HfPPd5 (space group P4/mmm, No. 123) / r2SCAN meta-GGA / Fermi-level DOS projected onto Hf 5d orbitals (per eV per Hf atom): 0.43 / Fermi-level DOS projected onto Pd 4d orbitals (per eV per Pd atom): 0.24 / Fermi-level DOS projected onto P 3p orbitals (per eV per P atom): 0.54
Sr4CmTi5O15 (space group C2/m, No. 12) / r²SCAN+U / Fermi-level DOS projected onto Sr 4d orbitals (per eV per Sr atom): 0.020 / Fermi-level density of states projected onto Cm 6d orbitals (eV⁻¹ per Cm atom): 0.025 / Fermi-level density of states projected onto Cm 5f orbitals (eV⁻¹ per Cm atom): 0.13 / Fermi-level DOS projected onto Ti 3d orbitals (per eV per Ti atom): 0.63 / Fermi-level DOS projected onto O 2p orbitals (per eV per O atom): 0.013
La2SiTe (space group R-3m, No. 166) / r²SCAN+rVV10 / Fermi-level DOS projected onto La 5d orbitals (per eV per La atom): 0.079 / Fermi-level DOS projected onto La 4f orbitals (per eV per La atom): 0.021 / Fermi-level DOS projected onto Si 3p orbitals (per eV per Si atom): 0.16 / Fermi-level DOS projected onto Te 5s orbitals (per eV per Te atom): 0.00 / Fermi-level DOS projected onto Te 5p orbitals (per eV per Te atom): 0.046
Mo3Nb (space group P4/mmm, No. 123) / r2SCAN meta-GGA / Fermi-level DOS projected onto Nb 4d orbitals (per eV per Nb atom): 0.27 / Fermi-level DOS projected onto Mo 4d orbitals (per eV per Mo atom): 0.41
Ga4Nb2Sc (space group I4/mmm, No. 139) / r2SCAN meta-GGA / Fermi-level DOS projected onto Sc 3d orbitals (per eV per Sc atom): 0.54 / Fermi-level DOS projected onto Nb 4d orbitals (per eV per Nb atom): 0.63 / Fermi-level DOS projected onto Ga 4s orbitals (per eV per Ga atom): 0.012 / Fermi-level DOS projected onto Ga 4p orbitals (per eV per Ga atom): 0.12
Al2Si2Sr (space group Pnma, No. 62) / r2SCAN meta-GGA / Fermi-level DOS projected onto Sr 4d orbitals (per eV per Sr atom): 0.035 / Fermi-level DOS projected onto Al 3p orbitals (per eV per Al atom): 0.015 / Fermi-level DOS projected onto Si 3p orbitals (per eV per Si atom): 0.090
La2NiPd4Ga3 (space group P-4m2) / r2SCAN meta-GGA / Fermi-level DOS projected onto La 5d orbitals (per eV per La atom): 0.77 / Fermi-level DOS projected onto La 4f orbitals (per eV per La atom): 0.096 / Fermi-level DOS projected onto Ni 3d orbitals (per eV per Ni atom): 0.89 / Fermi-level DOS projected onto Pd 4d orbitals (per eV per Pd atom): 0.33 / Fermi-level DOS projected onto Ga 4s orbitals (per eV per Ga atom): 0.069 / Fermi-level DOS projected onto Ga 4p orbitals (per eV per Ga atom): 0.66
MnRh (space group Pm-3m, No. 221) / r2SCAN meta-GGA / Fermi-level DOS projected onto Mn 3d orbitals (per eV per Mn atom): 0.34 / Fermi-level DOS projected onto Rh 4d orbitals (per eV per Rh atom): 1.08